First-principles data

## Ga3AlPAs3 [R3m, #160], +2.4% (11-20) biaxial strain
r2SCAN results
ΔE vs. the undeformed cell: 13.05 meV/atom
mean in-plane stress (negative in compression): 3.812 GPa

## Cd2SSe [R3m, #160], +3% (0001) biaxial strain
PBEsol results
ΔE vs. the undeformed cell: 13.21 meV/atom
mean in-plane stress (negative in compression): 2.637 GPa

## MgZn3Se3Te [P3m1, #156], +1% (11-20) biaxial strain
r2SCAN results
ΔE vs. the undeformed cell: 1.575 meV/atom
mean in-plane stress (negative in compression): 1.003 GPa

## Ti3Si4C7 [R3m, #160], +2% biaxial strain parallel to (10-10), zero out-of-plane strain
r2SCAN results
ΔE vs. the undeformed cell: 13.55 meV/atom
mean in-plane stress (negative in compression): 9.059 GPa

## KNaPb2Br6 [R3, #146], ε_[1-100] = +1.6%, uniaxial
r²SCAN+rVV10 results
ΔE vs. the undeformed cell: 0.312 meV/atom
uniaxial stress σ (positive in tension): 0.182 GPa

## BeCN2 [I-4m2, #119], ε_[001] = -1%, uniaxial
PBEsol results
ΔE vs. the undeformed cell: 1.189 meV/atom
uniaxial stress σ (positive in tension): -3.912 GPa

## K2CaIBr3 [Cm, #8], ε_[010] = +1%, uniaxial
MS0 results
ΔE vs. the undeformed cell: 0.304 meV/atom
uniaxial stress σ (positive in tension): 0.305 GPa

## MgSiO3 post-perovskite [Cmcm], +2.25% shear strain between [010] and [100]
TM results
ΔE vs. the undeformed cell: 1.215 meV/atom
stress in shear: 2.108 GPa

## rhombohedral BaTiO3 [R3m, #160], ε_[1-100] = -2.4%, uniaxial
rigid-ion Morse (force field) results
remark: doubtful
ΔE vs. the undeformed cell: 5.908 meV/atom
uniaxial stress σ (positive in tension): -6.176 GPa

## Ni7Ge [Fm-3m, #225], +3.6% biaxial strain parallel to (001), zero out-of-plane strain
PET-OMat-S (machine-learned potential) results
ΔE vs. the undeformed cell: 33.04 meV/atom
mean in-plane stress (negative in compression): 12.18 GPa

## CdNiC2O6 [R-3, #148], -2% (0001) biaxial strain
SevenNet-0 (machine-learned potential) results
ΔE vs. the undeformed cell: 5.103 meV/atom
mean in-plane stress (negative in compression): -3.847 GPa

## Ag2HgSiSe4 [I-42m], +4.5% shear strain between [110] and [001]
r2SCAN results
ΔE vs. the undeformed cell: 2.794 meV/atom
stress in shear: 0.779 GPa